First-principles data

[ωB97X-D3(BJ)] protonolysis channel of the gas-phase YCl₃ + (CH₃)₂NNH₂ reaction leading to Y(CH₃N(CH₃)NH)Cl₂ + HCl: d(Y-Cl) for the reacting bond of reactant 1 = 2.43 Å, first-reactant Mayer bond order for the Y–Cl bond that undergoes reaction = 1.02, Hirshfeld charge of Y in the first reactant = 0.87 e, R_H–N (reacting bond in reactant 2) = 1.01 Å, MBO(H–N) for the reacting bond in the second reactant = 0.99